PBEsol predicts that NiAs-type chromium(II) sulfide (space group P6_3/mmc, no. 194) (constrained to the NbS lattice) has a lowest zone-center optical phonon frequency (negative if imaginary) of 148.1 cm⁻¹.
PBEsol gives Cd2 Se3 Zn1 (space group P3m1, no. 156) a lowest zone-center optical phonon frequency (negative if imaginary) of 22.96 cm⁻¹.
PET-OMat-S+D3(BJ) (machine-learned potential) gives Br2 Nb1 Te2 (space group P-1, no. 2) (biaxially strained by +4.5% in the (001) plane) a lowest zone-center optical phonon frequency (negative if imaginary) of 54.61 cm⁻¹.
PBEsol predicts that Cs3 S4 Ta1 (space group I-43m, no. 217) (constrained to the Tl3TaS4 lattice) has a lowest zone-center optical phonon frequency (negative if imaginary) of 42.28 cm⁻¹, a mean clamped-ion dielectric constant of 4.785, an isotropically averaged refractive index n(λ → ∞) of 2.188 and an optical anisotropy Δn (ne − no) of 0.000.
EAM (force field) predicts that Co1 Ti5 (space group P4/mmm, no. 123) has a lowest zone-center optical phonon frequency (negative if imaginary) of 101.7 cm⁻¹.
r2SCAN+rVV10 predicts that F1 I2 K1 Sn1 (space group P2_1/m, no. 11) has a lowest zone-center optical phonon frequency (negative if imaginary) of 37.45 cm⁻¹.
HSE06 predicts that Ni5 Ti1 (space group Cmmm, no. 65) (uniaxially strained by -2% along [001]) has a lowest zone-center optical phonon frequency (negative if imaginary) of 162.9 cm⁻¹.
PBEsol predicts that zinc silicate phase III (biaxially strained by -1% in the (010) plane) has a lowest zone-center optical phonon frequency (negative if imaginary) of 65.38 cm⁻¹, a mean clamped-ion dielectric constant of 3.255 and an isotropically averaged refractive index n(λ → ∞) of 1.804. When unstrained Zn2SiO4 (willemite) is measured, the refractive index is 1.691 (natural mineral).
PBEsol gives At1 H2 Na3 (space group I4/mmm, no. 139) (biaxially strained by -1% in the (001) plane) a lowest zone-center optical phonon frequency (negative if imaginary) of 60.97 cm⁻¹, a mean clamped-ion dielectric constant of 3.860, an isotropically averaged refractive index n(λ → ∞) of 1.965 and an optical anisotropy Δn (ne − no) of 0.020.
PBEsol gives full-Heusler TiPd2Sn a lowest zone-center optical phonon frequency (negative if imaginary) of 90.51 cm⁻¹.
PET-OMAD-S+D3(BJ) (machine-learned potential) predicts that Al1 Ga1 In1 N3 (space group Cm, no. 8) has a lowest zone-center optical phonon frequency (negative if imaginary) of 128.6 cm⁻¹, a mean phonon thermal conductivity κph at a temperature of 300 K of 67.69 W m⁻¹ K⁻¹ and a direction-averaged lattice contribution to the thermal conductivity at 300 K with every element isotopically pure of 69.05 W m⁻¹ K⁻¹.
r²SCAN predicts that As1 Ga4 P3 (space group I-42m, no. 121) has a lowest zone-center optical phonon frequency (negative if imaginary) of 100.1 cm⁻¹.
PBEsol gives Cu1 Mo1 Ni2 (space group I-4m2, no. 119) a lowest zone-center optical phonon frequency (negative if imaginary) of 188.6 cm⁻¹, a phonon-limited basal-plane resistivity at 300 K of 26.22 uOhm cm, a phonon contribution to the c-axis resistivity at 300 K of 136.2 uOhm cm, a λ of 0.370 and an electronic mean free path ℓ at 300 K of 2.933 nm.
HSE06 predicts that Cd5 Hg1 S1 Se5 (space group R3, no. 146) has a lowest zone-center optical phonon frequency (negative if imaginary) of 33.24 cm⁻¹.
PBEsol gives Cs4 Ge1 S6 Si1 (space group Cm, no. 8) (at a pressure of 2 GPa) a lowest zone-center optical phonon frequency (negative if imaginary) of 24.22 cm⁻¹.
PBEsol predicts that Ag1 Cl1 Sr1 Te1 (space group P4/nmm, no. 129) has a lowest zone-center optical phonon frequency (negative if imaginary) of 23.58 cm⁻¹, a mean clamped-ion dielectric constant of 7.075 and an isotropically averaged refractive index n(λ → ∞) of 2.660.